C4H14F2CoN2O6 (P21/c) was studied in PBEsol, where its average F-site bond length (5 nearest neighbors) equals 1.967 Å.